With r2SCAN+D3(BJ), we obtain for NbMoSe4 [Pmma] a volume of 21.2 A^3/atom.

With optB88-vdW, we obtain for TiIrGe [P-6m2] (remark: doubtful: it includes the strain energy of another functional's geometry) a formation energy of -0.65 eV/atom.

Calculations on a slab cut parallel to the (110) plane of Ti2TaBi (roughly 12 Å in thickness, outermost Bi sites occupied by Sb) with HSE12s yield a computed band gap Eg of 0.00 eV.

Calculations on the Pt4Au5(1 1 0) surface [I4/mmm] (d_slab = 6.0 Å) with SG4 (remark: doubtful: it includes the strain energy of another functional's geometry) yield a surface energy of 2.03 J m⁻².

Calculations on As_S in Mg4SSe3 [Pmn2_1] (1 in every 8 substituted) with TASK yield a net spin magnetisation per cell of 1 μ_B and a largest local magnetic moment (spin contribution) of 0.365 μ_B.

Calculations on the Ni3Si4(0 0 1) surface [C2/m] (d_slab = 4.5 Å) with PBEsol yield a workfunction of 4.64 eV.

With EV93, we obtain for ScCu6O8 [Fm-3m] a density of states within about 0.4 eV of the Fermi energy of 0.433 states/eV per atom.

Calculations on Nb substituting for Si in orthorhombic PtSi [Pnma] (1 in 16) with r2SCAN yield a density of states within about 0.4 eV of the Fermi energy of 0.268 states/eV per atom.

Calculations on MnFeNi5Ga [Amm2] with LDA (remark: doubtful: it includes the strain energy of another functional's geometry) yield a formation energy of -0.09 eV/atom.

With PBEsol, we obtain for KAg3ZrSeS3 [R3m] a volume of 25.9 A^3/atom.

Calculations on Ti3Ni2Al [P4/mmm] with optB86b-vdW yield a computed band gap Eg of 0.00 eV.

Calculations on Co2Pd3 [R-3m] with SevenNet-l3i5 (machine-learned potential) yield a stiffness matrix element C44 of 51.69 GPa, a Poisson's ratio (Voigt–Reuss–Hill average) of 0.330, a longitudinal acoustic velocity (polycrystalline average) of 4.762 km s⁻¹, a polycrystalline transverse sound velocity of 2.399 km s⁻¹ and an elastic Debye temperature θD of 333.9 K.

Calculations on In_Cu in auricupride (AuCu3) (4.17% In doping) with HSE06 yield a density of states within about 0.4 eV of the Fermi energy of 0.239 states/eV per atom.

With r2SCAN, we obtain for a neutral V-on-Ta antisite in TaVO5 [P4/nmm] (28-atom cell) a computed largest gap near EF of 1.631 eV and a computed electronic gap between occupied and empty levels of 1.631 eV.

With r2SCAN, we obtain for a neutral Fe vacancy in Ru2FeAl [P4/mmm] (32-atom cell) a density of states within about 0.4 eV of the Fermi energy of 0.689 states/eV per atom, a spin polarization P close to the Fermi level of 14.05 %, a net spin magnetisation per cell of 21.1 μ_B and a largest local magnetic moment (spin contribution) of 3.065 μ_B.

Calculations on Ni_Pd in Rb2PdCl4F2 [C2/m] (1 in every 4 substituted) with PBEsol+DMFT yield a max. long-lived d moment (PM state) of 0.056 μ_B and a max. d-shell μ_inst of 1.147 μ_B.